DFT results

AlGa₃BAs₅ (R3m), in the Ga₃AlBP₅ lattice
functional: DFT-PBEsol
calculated VBM–CBM gap: 0.3 eV

Cd₂SiGePAs₃ (P1)
functional: DFT-PBEsol
frequency of the lowest Γ-point optical mode (negative values denote imaginary frequencies): 46.67 cm^-1